DFT results

We ran MS-B86bl on Ti replacing Cu in chalcopyrite copper gallium telluride [I-42d] (1 in 8) (remark: doubtful: the moment doesn't fit the electron count, so bands are partly filled on this k-mesh) and found that its total magnetization of the cell is 2.184 μ_B and its maximum local spin moment is 1.493 μ_B.
We ran DFT-r2SCAN on Si replacing Sb in triclinic Al5NAs3Sb [P1] (1 in 4) (remark: doubtful) and found that its total magnetization of the cell is 0.444 μ_B and its maximum local spin moment is 0.052 μ_B.
When Bi replacing Mg (4-fold site) in rhombohedral RbMg4Sb3 [R-3m] (1 in 16) is calculated with MS0, the total magnetization of the cell is 0.998 μ_B and the maximum local spin moment is 0.166 μ_B.
We ran AM05 on the neutral K self-interstitial in orthorhombic RbKZnGe [Amm2] (32-atom cell) (remark: doubtful) and found that its total magnetization of the cell is 0.166 μ_B and its maximum local spin moment is 0.030 μ_B.
We ran TASK on In replacing Fe in monoclinic LiSr2Fe2N3 [C2/c] (1 in 8) and found that its total magnetization of the cell is 3 μ_B and its maximum local spin moment is 3.296 μ_B.
We ran AM05 on a neutral F vacancy in BaMnZnF6 [P312] (27-atom cell) and found that its total magnetization of the cell is 14 μ_B and its maximum local spin moment is 4.598 μ_B.
We ran DFT (LDA) on Ta replacing Hf in monoclinic hafnium molybdate [C2/c] (1 in 4) (remark: doubtful: the moment doesn't fit the electron count, so bands are partly filled on this k-mesh) and found that its total magnetization of the cell is 0.879 μ_B and its maximum local spin moment is 0.200 μ_B.
When Pb replacing Ti in tetragonal K2TiFeO6 [P4mm] (1 in 4) is calculated with HISS, the total magnetization of the cell is 10 μ_B and the maximum local spin moment is 2.920 μ_B.
We ran DFT-PBEsol on a neutral Na-on-Pd antisite defect in a sheet of Na2PdCl6 (sodium hexachloropalladate(IV)) (36-atom cell) and found that its total magnetization of the cell is 3 μ_B and its maximum local spin moment is 0.338 μ_B.
When S replacing F in trigonal Sr2CN2F2 [P-3m1] (1 in 8) is calculated with DFT (LDA), the total magnetization of the cell is 0.999 μ_B and the maximum local spin moment is 0.449 μ_B.
When Ir replacing Pd in orthorhombic Mg2PdO4 [Cmmm] (1 in 4) is calculated with DFT-PBEsol, the total magnetization of the cell is 1 μ_B and the maximum local spin moment is 0.522 μ_B.
When the neutral N vacancy (next to 4 Ga) in tetragonal Ga2Al3N5 [I-4m2] (50-atom cell) is calculated with TASK, the total magnetization of the cell is 0.995 μ_B and the maximum local spin moment is 0.106 μ_B.
We ran DFT-PBEsol on Sb replacing Si (site 3 of 4) in monoclinic SnSi2N4 [Pm] (1 in 8) and found that its total magnetization of the cell is 0.976 μ_B and its maximum local spin moment is 0.287 μ_B.
When a neutral interstitial Li atom in triclinic NaAgCl6 [P-1] (32-atom cell) is calculated with BEEF-vdW, the total magnetization of the cell is 0.998 μ_B and the maximum local spin moment is 0.206 μ_B.
When Pb replacing In (site 2 of 3) in monoclinic BiIn3Se6 [P21/m] (1 in 12) is calculated with DFT-PBEsol (remark: doubtful), the total magnetization of the cell is 0.305 μ_B and the maximum local spin moment is 0.043 μ_B.
We ran DFT-PBEsol on the neutral O vacancy (next to 1 Hf and 1 Mn) in trigonal Ba3Hf2MnO9 [P-3m1] (30-atom cell) and found that its total magnetization of the cell is 6 μ_B and its maximum local spin moment is 2.968 μ_B.
When a neutral W-on-Na antisite defect in tetragonal KNaWO2F4 [P4/nmm] (36-atom cell) is calculated with DFT-PBEsol (remark: doubtful: the moment doesn't fit the electron count, so bands are partly filled on this k-mesh), the total magnetization of the cell is 0.640 μ_B and the maximum local spin moment is 0.401 μ_B.
When Re replacing Ti in ilmenite-type nickel titanate (1 in 8) is calculated with DFT-PBEsol (remark: not the ground state; doubtful), the total magnetization of the cell is 13 μ_B and the maximum local spin moment is 1.478 μ_B.
When Mo replacing Pt in CuAu-type NiPt (1 in 16) is calculated with DFT-r2SCAN (remark: doubtful: two programs disagree under PBEsol), the total magnetization of the cell is 16.02 μ_B.
When Bi replacing Ti (site 3 of 3) in monoclinic Ti3SiO8 [Pm] (1 in 6) is calculated with DFT-r2SCAN, the total magnetization of the cell is 1 μ_B and the maximum local spin moment is 0.172 μ_B.
We ran rVV10 on Sb substituting for Te in Mg2TeCl2 [R-3m] (1 in 7) (remark: doubtful: the moment doesn't fit the electron count, so bands are partly filled on this k-mesh) and found that its total magnetization of the cell is 0.556 μ_B and its maximum local spin moment is 0.123 μ_B.
We ran DFT (LDA) on the neutral Rb vacancy (site 3 of 3) in monoclinic Rb3KAu2Sb2 [Pm] (32-atom cell) (remark: doubtful: the moment doesn't fit the electron count, so bands are partly filled on this k-mesh) and found that its total magnetization of the cell is 0.538 μ_B and its maximum local spin moment is 0.105 μ_B.
We ran DFT (LDA) on Se replacing I (site 2 of 8) in 8H-cadmium iodide [P3m1] (1 in 24) and found that its total magnetization of the cell is 1 μ_B and its maximum local spin moment is 0.688 μ_B.
When Pb replacing Al in cubic AlVO4 (aluminum vanadate) [F-43m] (1 in 8) is calculated with DFT-PBEsol, the total magnetization of the cell is 1 μ_B and the maximum local spin moment is 0.141 μ_B.
We ran DFT-PBEsol on a neutral V vacancy in Sc2TiVO6 [R3] (40-atom cell) (remark: not the ground state) and found that its total magnetization of the cell is 7 μ_B and its maximum local spin moment is 1.534 μ_B.
We ran DFT-r2SCAN on Ta replacing vanadium in orthorhombic Rb2VAs2 [Ibam] (1 in 6) and found that its total magnetization of the cell is 6 μ_B and its maximum local spin moment is 1.627 μ_B.
When a neutral interstitial Cu atom in monoclinic CaMgF4 [C2/c] (24-atom cell) is calculated with r2SCAN+D3(BJ), the total magnetization of the cell is 1 μ_B and the maximum local spin moment is 0.146 μ_B.
We ran DFT-PBEsol on Ce substituting for W in scheelite-type BaWO4 [I41/a] (1 in 4) and found that its total magnetization of the cell is 2 μ_B and its maximum local spin moment is 0.397 μ_B.
When In replacing Ge in tetragonal Ba2MgGe2O7 [P-421m] (1 in 4) is calculated with DFT-PBEsol, the total magnetization of the cell is 1 μ_B and the maximum local spin moment is 0.230 μ_B.
We ran rMS-RPBEl on the neutral I vacancy in cubic K2FeO6I [Fm-3m] (40-atom cell) (remark: not the ground state; doubtful: the moment doesn't fit the electron count, so bands are partly filled on this k-mesh) and found that its total magnetization of the cell is 13.67 μ_B and its maximum local spin moment is 4.049 μ_B.
When V substituting for Ta in ZrTi2TaN4 [P2/m] (1 in 4) is calculated with r2SCAN+D3(BJ) (remark: doubtful), the total magnetization of the cell is 1.614 μ_B.
We ran DFT-PBEsol on Ir substituting for Al in chalcopyrite AgAlS2 [I-42d] (1 in 8) and found that its total magnetization of the cell is 2 μ_B and its maximum local spin moment is 0.788 μ_B.